r2SCAN gives Al1 Cu1 F6 Na1 (#99) a largest atomic moment of 0.73 μB, a magnetisation of 0.00 T and a lead of parallel spins over the best other order of -48 meV per magnetic atom.

r2SCAN+U gives Cr1 Cu1 O3 (#62) a largest atomic moment of 2.12 μB, a magnetisation of 0.25 T and a size of the spin polarisation at Fermi level of 100 %.

r2SCAN+U gives F12 Li5 Mn3 (#1) a largest atomic moment of 4.20 μB, a magnetisation of 0.00 T and a lead of parallel spins over the best other order of -4 meV per magnetic atom.

PBE predicts that F4 Mn1 O1 V1 (#9) has a largest atomic moment of 3.99 μB, a magnetisation of 0.00 T and a lead of parallel spins over the best other order of -7.9 meV per magnetic atom.

r2SCAN+U predicts that Co1 Na2 O3 (#12) has a largest atomic moment of 1.00 μB, a magnetisation of 0.00 T and a lead of parallel spins over the best other order of -16.3 meV per magnetic atom.

r2SCAN predicts that Ga2 Mn1 Ni9 (#123) has a largest atomic moment of 3.52 μB, a magnetisation of 0.64 T, a size of the spin polarisation at Fermi level of 29 % and a lead of parallel spins over the best other order of 11 meV per magnetic atom.

r2SCAN+U gives Cl2 F4 Ti1 V1 (#1) a largest atomic moment of 1.57 μB, a magnetisation of 0.28 T and a lead of parallel spins over the best other order of 2 meV per magnetic atom.

PBE predicts that Al2 Eu1 O6 Y1 (#26) has a largest atomic moment of 5.99 μB, a magnetisation of 0.66 T, a size of the spin polarisation at Fermi level of 100 % and a lead of parallel spins over the best other order of 1 meV per magnetic atom.

r2SCAN+rVV10 gives As4 Mn3 Rb2 Sn1 (#8) a largest atomic moment of 3.99 μB, a magnetisation of 0.00 T and a lead of parallel spins over the best other order of -335.8 meV per magnetic atom.

r2SCAN+rVV10 predicts that Ca5 Sb3 (#193) has a largest atomic moment of 0.07 μB, a magnetisation of 0.05 T, a size of the spin polarisation at Fermi level of 22 % and a lead of parallel spins over the best other order of 35 meV per magnetic atom.

r2SCAN predicts that Mn1 Pd2 Sc1 (#131) has a largest atomic moment of 4.24 μB, a magnetisation of 0.00 T, a size of the spin polarisation at Fermi level of 0.0 % and a lead of parallel spins over the best other order of -11 meV per magnetic atom.

r2SCAN+U gives Li4V3O8 (R-3m) a largest atomic moment of 0.81 μB, a magnetisation of 0.00 T and a lead of parallel spins over the best other order of -1 meV per magnetic atom.

PBE predicts that F4 Fe1 K1 (#6) has a largest atomic moment of 3.77 μB, a magnetisation of 0.21 T and a lead of parallel spins over the best other order of -127 meV per magnetic atom.

HSE06 gives Fe1 O3 Zn2 (#36) a largest atomic moment of 3.32 μB, a magnetisation of 0.00 T and a lead of parallel spins over the best other order of -5 meV per magnetic atom.

r2SCAN+U gives K2MgFeF6 (P4/mmm) a largest atomic moment of 3.45 μB, a magnetisation of 0.00 T and a lead of parallel spins over the best other order of -17 meV per magnetic atom.

PBE predicts that Hg2 Np3 Ru4 Zr3 (#123) has a largest atomic moment of 4.06 μB, a magnetisation of 0.15 T, a size of the spin polarisation at Fermi level of 24 % and a lead of parallel spins over the best other order of -23 meV per magnetic atom.